Q: What does r2SCAN give for a V_In^{×} center (site 1 of 2) in tetragonal Au2In2BiSb in P-4m2 (24-atom cell)?
A: The average nearest-neighbor outward relaxation at the defect site is 0.067 Å and the largest atomic shift in the host crystal is 0.255 Å.

Task: estimate the r2SCAN result for a V_Ga^{×} center in hexagonal Hf6RuGa2 in P-62m (27-atom cell, from the pure elements).
Answer: E_f 3.43 eV

Task: estimate the HSE06 result for the (110) surface of Pb2SeTe in I41/amd (8.9 Å film).
Answer: mean nearest-neighbour distance 2.906 Å, extent of the slab's atomic coordinates along the surface normal 7.122 Å and minimum nearest-neighbour distance 2.853 Å

Q: What does PBEsol give for orthorhombic NiGa2Al in Cmcm?
A: The bulk elastic modulus is 115 GPa.

Q: What does r2SCAN+SOC give for tetragonal Cs2TiClBr5 in I4mm (remark: doubtful)?
A: The me* is 2.55 m₀.

Q: What does r2SCAN+SOC give for Ge substituting for Al (6-fold site) in Cu2Al3 in P-3m1 (1 in 18)?
A: The density of states within about 0.4 eV of the Fermi energy is 0.246 states/eV per atom.

Task: estimate the DD-r2SCANH result for a V_Zn^{×} center (site 2 of 2) in tetragonal Mg3Cd3Zn2S8 in P-4 (32-atom cell) (remark: doubtful: the cell, or its vacuum, may be too small for this result).
Answer: calculated widest band gap in the vicinity of the Fermi level 1.776 eV and calculated E_gap (HOMO-LUMO) 1.776 eV

Task: estimate the rev-vdW-DF2 result for a V_Ca^{×} center in tetragonal Ca2Ni4ZnP3 in P-4m2 (30-atom cell, from the pure elements) (remark: doubtful: it includes the strain energy of another functional's geometry).
Answer: E_f 3.37 eV

Q: What does r2SCAN+D3(BJ) give for a V_Se^{×} center (site 2 of 2) in trigonal In2TeSe in P3m1 (32-atom cell)?
A: The average nearest-neighbor outward relaxation at the defect site is -0.222 Å and the largest atomic shift in the host crystal is 0.223 Å.

Task: estimate the r2SCAN+rVV10 result for a 2D slab of 2H-cadmium(II) iodide (3 layers).
Answer: CBM depth below vacuum 3.82 eV

Task: estimate the HSE06 result for a F_i^{×} center in trigonal NaBaGaF6 in P312 (27-atom cell).
Answer: calculated widest band gap in the vicinity of the Fermi level 4.636 eV, calculated E_gap (HOMO-LUMO) 3.864 eV, total magnetization of the cell 1 μ_B and maximum local spin moment 0.661 μ_B

Q: What does PBEsol give for a Rh_Mo center in Cr3Si-type trimolybdenum silicide (1 in 24)?
A: The density of states within about 0.4 eV of the Fermi energy is 0.541 states/eV per atom.